N on O's site near the interface of amorphous SiO2 on amorphous InGaZnO4 (model 2), 1.5 Å into the amorphous InGaZnO4 from interface 1 by TASK (remark: one site in one model; shallow levels aren't counted; includes a wider rearrangement of the stack; a more oxidized form may be more stable) → stable defect charge at E_F − E_V = 0, with E_V that of a-InGaZnO4 5 e
O vacancy with added N near the amorphous Al2O3/amorphous InGaZnO4 interface, 2.4 Å into the amorphous InGaZnO4 from interface 1 by r²SCAN (remark: one site in one model; shallow levels aren't counted; includes a wider rearrangement of the stack; a more oxidized form may be more stable) → stable defect charge at E_F − E_V = 0, with E_V that of a-InGaZnO4 5 e